* aqueous-phase silicon–nitrogen bond scission by H2PO4⁻ in silicon oxynitride modeled as the Si(OSiH3)2(NH2)-NHSiH3 cluster, 3 additional explicit H₂O, etchant at 1 mol L⁻¹, associative reaction path: PBE0-D3(BJ)/SMD//B3LYP-D4 (remark: this method missed its lab check; no saddle was found, so a constrained structure stands in for it) ΔG_TS1 relative to the sum of the isolated reactants (Si–O bond making, T = 25 °C) 39.9 kJ/mol
* the aqueous cleavage of the Ge-O bond of Ge(OH)3-OSiH3 (a cluster model of SiGe's oxide) by water, 1 further explicit water, in pure water, associative path: ωB97M-V/C-PCM//B3LYP-D4 (remark: this method missed its lab check; in ωB97M-V/SMD it lies below a neighboring minimum, so is no barrier from that side) ΔG_TS1 relative to the sum of the isolated reactants (Ge–O bond making, T = 25 °C) 22.1 kJ/mol
* Hf-O bond breaking in the cluster Hf(OH)3-OZr(OH)3, modelling doped or mixed HfO2, by HF2⁻ in aqueous solution, 3 additional explicit water molecules, 1 M etchant, pathway in which the metal first binds the incoming group: r²SCAN-D4/SMD//B3LYP-D4 (remark: this method missed its lab check; includes the metal's uptake of water; the metal may hold too few waters; forms with a further bridge, which can be much lower, were left out) free energy of TS1 (Hf–F formation with H transfer) relative to the isolated reactants at 25 °C -58.9 kJ/mol, Gibbs free energy of the first intermediate (bond intact, new non-water ligand on the metal) relative to the separated reactants at 25 °C -128.4 kJ/mol, ΔG of TS2 vs. separated reactants (Hf–F formation, 25 °C) -97.9 kJ/mol, Gibbs free energy change at 25 °C from the separated reactants to the second intermediate, with the bond intact and a new non-water ligand on the metal center -163.9 kJ/mol, G_rel of the 3rd TS (Hf-O bond-breaking step, T = 25 °C, zero at isolated reactants) -115.1 kJ/mol
* the aqueous cleavage of the Si-C bond of SiF3-C6H5 (a cluster model of a low-k film, as made or after a plasma) by HF2⁻, 3 further explicit waters, etchant at 1 mol/L, associative path: LC-ωPBE-D3(BJ)/SMD//B3LYP-D4 (remark: this method missed its lab check; no saddle was found, so a constrained structure stands in for it) ΔG_TS1 relative to the sum of the isolated reactants (Si–F bond making, T = 25 °C) 33.6 kJ/mol
* water-induced Si–O bond rupture facilitated by aqueous NH3 in the organosilicate low-k model compound Si(CH3)2(OH)-OSi(OH)3, 3 additional explicit H₂O, etchant at 1 mol L⁻¹, associative reaction path: PBE0-D3(BJ)/SMD//B3LYP-D4 (remark: this method missed its lab check; in ωB97M-V/SMD it lies below a neighboring minimum, so is no barrier from that side) free energy of TS1 (Si–O formation with H transfer) relative to the isolated reactants at 25 °C 62.6 kJ/mol
* aqueous Si-O scission with H2SO4 as the etching species (SiF3-OSiH3 cluster for SiO2), with 3 extra water molecules treated explicitly, 1 mol L⁻¹ preassembled etchant, via an associative pathway: r²SCAN-D4/SMD//B3LYP-D4 (remark: this method missed its lab check) ΔG_TS1 relative to the sum of the isolated reactants (Si–O bond making, T = 25 °C) 40.7 kJ/mol, G(first intermediate, adduct) − G(separated reactants) at 25 °C 33.5 kJ/mol
* Si-H bond cleavage of cluster Si(GeH3)3-H (SiGe model) by HF2⁻(aq) with NH4⁺(aq), with 3 extra water molecules treated explicitly, 1 mol L⁻¹ preassembled etchant, via an associative pathway: ωB97M-V/SMD//B3LYP-D4 (remark: this method missed its lab check; no saddle was found, so a constrained structure stands in for it) free energy of TS1 (Si–F formation with H transfer) relative to the isolated reactants at 25 °C 73.8 kJ/mol
* the aqueous oxidation of the Si-Si bond of Si(SiH3)F2-SiH3 (a cluster model of silicon) by HO2⁻, 4 further explicit waters, etchant at 1 mol/L, multistep oxidation: LC-ωPBE-D3(BJ)/SMD//B3LYP-D4 (remark: this method missed its lab check; no saddle was found, so a constrained structure stands in for it; in ωB97M-V/SMD it lies below a neighboring minimum, so is no barrier from that side) ΔG_TS1 relative to the sum of the isolated reactants (Si–O bond making, T = 25 °C) 19.8 kJ/mol
* the aqueous oxidation of the Si-H bond of SiH(SiH3)2-H (a cluster model of silicon) by H2O2, 4 further explicit waters, etchant at 1 mol/L, multistep oxidation: DLPNO-CCSD(T)/CBS//B3LYP-D4 plus ωB97M-V/SMD solvation (remark: this method missed its lab check; in ωB97M-V/SMD it lies below a neighboring minimum, so is no barrier from that side) first transition-state Gibbs energy referenced to infinitely separated reactants (silicon–oxygen bond formation and 2 hydrogen transfers, 25 °C) 111.3 kJ/mol
* aqueous-phase hydrolytic cleavage of the Si–H bond of Si(OH)3-H with H3O⁺ as the acid, 3 additional explicit H₂O, etchant at 1 mol L⁻¹, associative reaction path: ωB97M-V/C-PCM//B3LYP-D4 (remark: this method missed its lab check; in ωB97M-V/SMD it lies below a neighboring minimum, so is no barrier from that side; probably too high, as the hydronium must stay beside the bond) free energy of TS1 (Si–O formation with H transfer) relative to the isolated reactants at 25 °C 62.5 kJ/mol
* the aqueous oxidation of the Si-Si bond of Si(OH)2-Si on an edge of a ten-atom cage cut from silicon and capped with H, as on a (100) face (a cluster model of silicon) by H2O2 with HF, 3 further explicit waters, etchant at 1 mol/L, its parts already together, multistep oxidation: LC-ωPBE-D3(BJ)/SMD//B3LYP-D4 (remark: this method missed its lab check; in ωB97M-V/SMD it lies below a neighboring minimum, so is no barrier from that side) free energy of TS1 (Si–O formation with H transfer) relative to the isolated reactants at 25 °C 61.0 kJ/mol
* the aqueous cleavage of the Ge-O bond of GeH(SiH3)2-OH (a cluster model of SiGe) by HF with H3O⁺, 3 further explicit waters, etchant at 1 mol/L, its parts already together, associative path: ωB97M-V/SMD//B3LYP-D4 (remark: this method missed its lab check) free energy of TS1 (Ge–F formation with H transfer) relative to the isolated reactants at 25 °C 7.0 kJ/mol, Gibbs free energy of the intermediate (adduct) relative to the separated reactants at 25 °C 1.8 kJ/mol, product-complex free energy at 25 °C, referenced to the free reactants 2.5 kJ/mol